Computed values

transition-state theory on r2SCAN+rVV10 predicts that tricarbonyl(trimethylenemethane)ruthenium adsorbed on a full inhibitor layer of (dimethylamino)trimethylsilane (bound by SiMe3(NMe2) + H* → SiC3H9* + C2H7N; 3.0 per nm²), less one molecule per cell, on hydroxylated monoclinic ZrO$_2$($\bar{1}$11) with 4.5 bridging OH nm⁻² (1.33 nm² supercell) (remark: not checked against measurements; with estimated vibrations) has an Arrhenius parameter E$_a$ of molecular desorption at 250 °C of 0.79 eV, a log10(ν$_{des}$ / s⁻¹) for desorption of the intact molecule at 250 °C of 17.4, a lg(k$_{des}$/s⁻¹), molecular desorption, T = 150 °C of 8.0, a lg(k$_{des}$/s⁻¹), molecular desorption, T = 250 °C of 9.8 and a lg(k$_{des}$/s⁻¹), molecular desorption, T = 350 °C of 11.0.

r2SCAN+rVV10 gives a top Al atom (originally bonded to 5 F) on amorphous form of AlF$_3$ (1.39 nm² surface cell) (remark: one site of one small amorphous model) a Bader charge q of the aluminum atom of 2.64 e and a shortest Al–surface bond length of 1.80 Å.